First-principles data

Compound, Space group, Theory, Result
Cs3Mn2Br7, I4/mmm, r2SCAN+U+rVV10, cesium 5p occupation number per atom 6.0; occupied Cs 5p band centre relative to the VBM -6.66 eV; manganese 3d occupation number per atom 5.2; occupied Mn 3d band centre relative to the VBM -2.98 eV; bromine 4p occupation number per atom 5.7; occupied Br 4p band centre relative to the VBM -1.35 eV
LaAgMgFeO6, Pc, r2SCAN+U shifted to the HSE06 gap, n(0) 2.88; electronic contribution to the dielectric constant 8.28; RI at 589 nm 3.84; long-wavelength refractive-index anisotropy 0.555; birefringence at 589 nm 1.343; energy at which direct absorption first reaches 1 per micrometre 1.42 eV
NbO2F, Cc, r2SCAN, V_zz at the Nb nucleus -14.7 ×10²¹ V/m²; niobium electric field gradient (EFG) asymmetry parameter 0.17; Nb quadrupolar coupling constant C_Q (absolute value) 114 MHz; highest NQR transition frequency for Nb 18.9 MHz; V_zz at the F nucleus 9.65 ×10²¹ V/m²; fluorine electric field gradient (EFG) asymmetry parameter 0.30
ScHfAg, Cmcm, r2SCAN, "unscreened free-electron (Drude) plasma energy 3.24 eV; minimum principal-axis bare plasma energy ħω_p,min 2.31 eV; lowest volume plasmon energy E_p 12.27 eV; solar energy absorption of an opaque layer 42 %; visible light transmittance of a 10 nm film 26 %; width of the energy range where the principal components of Re ε differ in sign 0.00 eV"